Mn2NdLaAs2Te2 in P3m1, #156 | r²SCAN+rVV10 (remark: 4f moments left out) | largest atomic moment: 4.08 μB | magnetisation: 0.00 T | lead of parallel spins over the best other order: -256 meV per magnetic atom
BiAl2O5 in Pmc21 | r²SCAN+rVV10 | volume: 10.6 Å³/atom
CoYSi2 in Cmcm, #63 | r2SCAN meta-GGA | bulk modulus: 133 GPa
MnZrSe3 in Pnma | r²SCAN+rVV10 | largest atomic moment: 4.27 μB | magnetisation: 0.00 T | lead of parallel spins over the best other order: -127 meV per magnetic atom
Pd2HfO5 in Pm | r2SCAN meta-GGA | density: 8.27 g/cm³ | energy above competing phases: 66 meV/atom | cohesive energy: 5.27 eV/atom | states at Fermi level: 0.10 per eV per atom
PdRuFe2P4 in P-1, #2 | r²SCAN+rVV10 (remark: the magnetic order is undecided) | magnetic moment: 0.00 μB/atom
ZrFe2O5 in C2/c, #15 | r2SCAN meta-GGA | magnetic moment: 0.00 μB/atom
LaSc2N3 in C2/m | r2SCAN meta-GGA | formation energy: -1.89 eV/atom
Sn2Sb2Se5 in P-3m1 | optB86b-vdW | volume: 27.1 Å³/atom
AlMnSi2 in P2_1/c, #14 | r2SCAN meta-GGA | formation energy: -0.20 eV/atom
(CH3Cl)2(Cl2) in P-1, #2 | HSE06+D3 | scattering efficiency of the strongest Raman line above 50 cm⁻¹ in HSE06: 927.4 10⁻⁹ per cm and steradian | scattering efficiency of all the Raman lines above 50 cm⁻¹, longitudinal ones aside, in HSE06: 2041.3 10⁻⁹ per cm and steradian | share of the strongest Raman line in the spectrum's area, in HSE06: 45 %
CoSbO3 in P2_1/c, #14 | r²SCAN+U+rVV10 | magnetic moment: 0.00 μB/atom
Al2GaCo in Pnma, #62 | r2SCAN meta-GGA | computed band gap: 0.00 eV
ZrWMoO7 in P1 | r²SCAN+rVV10 | magnetic moment: 0.01 μB/atom
LiCa4B3N6 in Im-3m | r2SCAN meta-GGA | computed band gap: 2.73 eV
NbNi3O6 in Pbcn, #60 | r²SCAN+U | formation energy: -1.77 eV/atom
BaGe2O4 in P3, #143 | r2SCAN meta-GGA | volume: 17.0 Å³/atom
WFe2O6 in P-31m, #162 | r2SCAN meta-GGA | magnetic moment: 0.00 μB/atom
CaCu3Ni2W2O12 in Pn-3 | r²SCAN+U, by a search for non-collinear orders | net moment with spins free to turn: 0.00 μB per formula unit
ScAg2YO4 in Pbcm, #57 | r2SCAN meta-GGA | density: 5.69 g/cm³ | energy above competing phases: 14 meV/atom | cohesive energy: 5.63 eV/atom
ZrIn2BaSe6 in C2/c, #15 | r2SCAN meta-GGA | density: 5.07 g/cm³ | energy above competing phases: 95 meV/atom | cohesive energy: 4.03 eV/atom
PdLa2SiO6 in P-1, #2 | r2SCAN meta-GGA | volume: 14.7 Å³/atom
Sc2Ni2O5 in Pbam, #55 | r²SCAN+U | density: 5.17 g/cm³ | energy above competing phases: 82 meV/atom
Ga2Te5 in I4/m | r²SCAN+rVV10 | volume: 31.4 Å³/atom